First-principles data

With PBEsol, we obtain for the point defect Hf_i^0 in MgY2HfO6 [R3] (supercell size: 40 atoms, reference: pure elements) a formation energy of 5.79 eV.
With BLYP, we obtain for the (110) surface of NbRuNiAl [F-43m] (6.4 Å film) (remark: doubtful: it includes the strain energy of another functional's geometry) a surface formation energy of 1.38 J m⁻².
With PBEsol, we obtain for the point defect Zn_Ag in Co3Ag [P-6m2] (substituted fraction x = 1/9) a N(E) within ~0.4 eV of E_F of 0.971 states/eV per atom, a near-E_F spin polarization of -54.04 %, a net spin magnetisation per cell of 41.52 Bohr magnetons and a maximum local spin moment of 1.633 Bohr magnetons.
With revTPSS, we obtain for the point defect Vac_Te^0 (site 3 of 7) in Cd6HgTe7 [R3m] (supercell size: 42 atoms, reference: pure elements) (remark: doubtful: it includes the strain energy of another functional's geometry) a formation energy of 2.58 eV.
With PBEsol, we obtain for the (10-10) facet of CsMgI3 (cesium magnesium iodide) [P63/mmc] (14.1 Å slab) a conduction band minimum below the vacuum level of 2.01 eV.
Calculations on Ca6Sn2O [P-3m1] with HISS yield a calculated band gap of 0.52 eV.
With PBEsol, we obtain for the point defect Ce_Ta in TaPd [P4/nmm] (substituted fraction x = 1/16) an a-axis lattice constant of 3.296 Å, a unit-cell parameter c of 6.035 Å, an average distance from the dopant site to its 14 nearest neighbors of 3.035 Å and a volumetric strain based on volume per atom of 1.693 %.
With PBEsol, we obtain for the point defect Ga_Zn^0 in ZnGa2O4 (zinc gallate) [Imma] (supercell size: 28 atoms, reference: pure elements) a formation energy of 0.16 eV.
Calculations on Fe3RhCo2 [P4/mmm] with PBEsol+SOC yield a N(E) within ~0.2 eV of E_F of 0.892 states/eV per atom, a maximum local spin moment of 2.868 Bohr magnetons and a largest orbital moment magnitude on any atom of 0.066 Bohr magnetons.
With vdW-DF2, we obtain for the point defect Au_Si in SiC2N4 [Pn-3m] (substituted fraction x = 1/8) a calculated largest eigenvalue gap in the neighborhood of the Fermi level of 3.270 eV and a calculated highest occupied to lowest unoccupied eigenvalue gap of 0.068 eV.
Calculations on the point defect Ru_Ge in hexagonal-diamond germanium (substituted fraction x = 1/48) with HSE06 (remark: doubtful: it includes the strain energy of another functional's geometry) yield a substitution energy of 1.20 eV.
With r²SCAN, we obtain for the Ni6Zn2Ge (10-10) surface [P-62m] (11.7 Å slab) an E_vac − E_F of 4.83 eV.
With LDA, we obtain for the (100) surface of DyAgTe2 [P-421m] (3.5 Å film) a maximum local spin moment of 4.968 Bohr magnetons.
With HSE06, we obtain for La3Fe2B2N3 [I4/mmm] a N(E) within ~0.2 eV of E_F of 0.272 states/eV per atom, a near-E_F spin polarization of 25.53 % and a maximum local spin moment of 2.616 Bohr magnetons.
With TM, we obtain for Zr substituting for Ti in TiCoAl [I4mm] (1 in 9) a N(E) within ~0.4 eV of E_F of 0.942 states/eV per atom.
Calculations on Fe2PtB2 [P4/mbm] with SevenNet-l3i5 (machine-learned potential) yield a G_H of 48.89 GPa, a polycrystalline Young's modulus (Hill) of 138.6 GPa, a c11 of 404.6 GPa, a c12 of 275.9 GPa, a c13 of 243.9 GPa and a c33 of 281.8 GPa.